First-principles data

ZnTe in F-43m, Al-for-Zn substitution (Al_{Zn})
functional: DD-RSH-CAM
distance from the Al atom to its nearest neighbour, Te (charge +1): 2.61 Å
displacement of the Al atom from the lattice site (charge +1): 0.00 Å
distance from the Al atom to its nearest neighbour, Te (charge -1): 2.76 Å
displacement of the Al atom from the lattice site (charge -1): 1.98 Å

2H-MoTe2 in P63/mmc, interstitial Al
functional: DD-RSH-CAM
remark: this charge state isn't settled
distance from the Al atom to its nearest neighbour, Te (charge +3): 2.75 Å